the second transition state in the aqueous cleavage of the Sn-O bond of SnF3-OSn(OH)3 (a cluster model of SnO2) by HCl, 3 further explicit waters, etchant at 1 mol/L, its parts already together, a path on which the metal first binds the new group; at this point: Sn-O breaks; ωB97M-V/SMD//B3LYP-D4; IAO atomic charge at the Sn centre: 1.96 e; q_IAO(leaving O): -0.93 e